DFT results

r2SCAN+rVV10 gives Bi2In4S9 in P21/m a binding energy of a hydrogen-like acceptor of 48.5 meV, an orbital radius of a hydrogen-like acceptor of 5.6 Å, a binding energy of a hydrogen-like donor of 7.7 meV, an orbital radius of a hydrogen-like donor of 33.4 Å and a static permittivity that screens a point charge of 28.4.
r2SCAN gives GdPaO₄ (gadolinium protactinium oxide) in R3̄m a shear modulus of 91 GPa and a Young's modulus of 237 GPa.
r2SCAN+U predicts that Cr₂MoO₆ (chromium molybdenum oxide) in P4₂/mnm has a largest atomic moment of 2.36 μB, a magnetisation of 0.00 T and a lead of parallel spins over the best other order of -9 meV per magnetic atom.
r2SCAN predicts that RbGaPo₂ in I4/mcm has a volume of 37.3 Å³/atom.